First-principles data

Within DFT-PBEsol, the (100) face of calcium beryllium nitride CaBe₂N₂ (I4/mcm) (5.5 Å film) is found to have a surface energy γ of 2.38 J m⁻².
Within DFT (r2SCAN), the (112̄0) face of strontium hafnium phosphide SrHfP₂ (R3m) (5.7 Å film) is found to have a mean distance to the closest neighbouring atom of 2.631 Å, a separation of the film's two opposite outermost atomic planes of 4.498 Å and a shortest interatomic distance of 2.469 Å.
Within DFT-PBEsol, intermetallic Ba₃AuAg₃ (C2/m) is found to have a mean density of states in a window of roughly ±0.4 eV centred on E_F of 0.607 states/eV per atom, a Hill shear modulus of 13.38 GPa, a Young's modulus (Voigt–Reuss–Hill average) of 34.99 GPa, an isotropic Poisson ratio (VRH) of 0.307, an aggregate compressional wave velocity V_P of 2.619 km/s and a shear sound speed (polycrystalline) of 1.381 km/s.
MgPb4S4Se (C2/m) was studied in DFT-PBEsol (remark: without LO-TO splitting), where its highest phonon wavenumber at q = 0 (without LO–TO splitting) equals 241 cm⁻¹.
Within DFT-PBEsol, As incorporated on the Si sublattice (site 8 of 10) in tin silicide SnSi₅ (P1) (1 in 30) (remark: doubtful) is found to have a substitutional energy of 0.44 eV.
A (110) surface slab of Cs₂In₂As₂S (about 12 Å thick (on the ordered crystal's own axes), with Tl for the outermost Cs) was studied in hybrid DFT (HSE06), where its calculated band gap E_g equals 1.98 eV.
Within TM, a (100) film of Sc6CN2 (about 14 Å thick (on the ordered crystal's own axes), with Ga for the outermost Sc) is found to have a work function Φ of 4.27 eV.
the tantalum scandium niobium carbide Ta₁₅Sc₂Nb₁₃C₁₅ (Cm) (far pair) was studied in hybrid DFT (HSE06), where its mean density of states in a window of roughly ±0.4 eV centred on E_F equals 0.298 states/eV per atom.
I incorporated on the Cl sublattice (3-fold site) in sodium manganese chloride Na₂Mn₃Cl₈ (R3̄m) (1 in 16) was studied in DFT (r2SCAN), where its a-axis lattice constant equals 7.481 Å, its c-axis lattice parameter equals 19.63 Å, its ⟨d_NN⟩ (dopant site, 3-fold coordination) equals 2.859 Å and its ΔV/V (per-atom volumes) equals 2.217 %.
Within SOGGA11, ordered Zr₀.₅Ti₀.₅FeH (C2/m) is found to have a mean density of states in a window of roughly ±0.4 eV centred on E_F of 0.739 states/eV per atom and a ΔE_mix vs. Pmma TiFeH and Pmma ZrFeH of 20.66 meV atom⁻¹.
the calcium gallium germanide Ca₅GaGe₂ (I4/mcm) was studied in vdW-DF-cx (remark: doubtful: the average over energy may be far from the value at the Fermi level itself, and can even change the other way), where its mean density of states in a window of roughly ±0.4 eV centred on E_F equals 0.628 states/eV per atom.
Li incorporated on the Si sublattice in iridium silicide Ir₃Si (I4/mcm) (1 in 8) was studied in hybrid DFT (HSE06), where its mean density of states in a window of roughly ±0.4 eV centred on E_F equals 0.435 states/eV per atom.
A neutral P vacancy in RbCd4P2As (R-3m) (32-atom cell) was studied in DFT-PBEsol (remark: doubtful), where its M_tot per cell equals 0.332 Bohr magnetons and its highest spin moment of any atom equals 0.013 Bohr magnetons.
Within hybrid DFT (HSE06), S substituting for Se (site 4 of 6) in BiSb3Se6 (P21/m) (1 in 24) (remark: doubtful: it includes the strain energy of another functional's geometry) is found to have a substitutional energy of 0.05 eV.
Ca3RuO6 (R-3) was studied in r²SCAN0 (remark: doubtful: the cells may be in different spin or electronic states, so their differences needn't come from the stated change), where its calculated widest gap in the density of states around E_F equals 1.566 eV, its calculated E_gap (HOMO-LUMO) equals 1.566 eV and its highest spin moment of any atom equals 1.923 Bohr magnetons.
intermetallic Rh₃CoGa₄ (110) (P4/mmm) (6.3 Å film) was studied in PBEsol+DMFT, where its calculated band gap E_g equals 0.00 eV.
intermetallic CoNi₂Cu (110) (P4/mmm) (7.0 Å film) was studied in hybrid DFT (HSE06), where its calculated band gap E_g equals 0.00 eV.
RbICl (100) (P1̄) (4.6 Å film) was studied in DFT (r2SCAN), where its ionization energy equals 5.73 eV.
Within DFT-PBEsol, N incorporated on the C sublattice (next to 3 Cr and 3 Ti) in TiCr₃C₂Si₂ (P3m1) (1 in 8) is found to have a substitutional energy of -1.41 eV.
Within DFT (r2SCAN), Br incorporated on the O sublattice in cubic MgO₂ (1 in 32) is found to have an a-axis lattice constant of 4.904 Å, an average nearest-neighbor distance at the doped site of 2.204 Å and a ΔV/V (per-atom volumes) of 4.399 %.
CsTaAs₂O₈ (C2/m) was studied in DFT-PBEsol, where its volume per atom equals 18.0 Å^3/atom.
Within hybrid DFT (HSE06), MnCd7As16 (C2) (middle pair) is found to have a minimum distance between the two manganese atoms of 4.692 Å.
Mo2S2SeTe (Cm) was studied in rev-vdW-DF2, where its heat of formation equals -0.74 eV atom⁻¹.
Within DFT-PBEsol, SnGe3 (R3m) is found to have a heat of formation of 0.04 eV atom⁻¹.
A neutral Ta-on-Te antisite (2-fold site) in TaTe5 (Cmcm) (36-atom cell) was studied in HSE06+D3(BJ), where its mean density of states in a window of roughly ±0.4 eV centred on E_F equals 0.303 states/eV per atom.
Hf incorporated on the Lu sublattice in lutetium platinum silicide LuPt₂Si₂ (P4/nmm) (1 in 8) was studied in N12 (remark: doubtful: it includes the strain energy of another functional's geometry), where its substitutional energy equals 0.93 eV.
Within hybrid DFT (HSE06), intermetallic Au₇Ag₂ (101̄0) (P3̄1m) (8.6 Å film) (remark: doubtful) is found to have a mean density of states in a window of roughly ±0.2 eV centred on E_F of 0.167 states/eV per atom.
intermetallic Ni₄Cu₃Al (100) (I4/mmm) (9.0 Å film) was studied in EAM (force field), where its surface energy γ equals 1.59 J m⁻².
Co substituting for Ir in Ba3Ir4Ge4 (I-42m) (1 in 12) was studied in PET-OMat-S (machine-learned potential), where its substitutional energy equals 0.70 eV.
Within DFT-PBEsol, intermetallic Fe₂Pd₅ (001) (C2/c) (7.0 Å film) is found to have a mean density of states in a window of roughly ±0.2 eV centred on E_F of 0.893 states/eV per atom and a spin polarisation of the electronic states near the Fermi level of -57.91 %.
Within DFT-PBEsol, neutral antisite Au on the Sb sublattice in strontium gold antimonide SrAu₄Sb (F4̄3m) (24-atom cell, from the pure elements) is found to have an energy of formation of 0.05 eV.
The (101̄0) face of zirconium copper arsenide Zr₆CuAs₂ (P6̄2m) (19.2 Å film) was studied in DFT (LDA), where its work function Φ equals 3.91 eV.